Computed values

1. cubic PdPtIn2 (Fm-3m, cubic): r2SCAN shear modulus 32 GPa, Young's modulus of elasticity 89 GPa
2. tetragonal LaZnPO (P4/nmm, tetragonal): r²SCAN+rVV10 shear modulus 48 GPa, Young's modulus of elasticity 121 GPa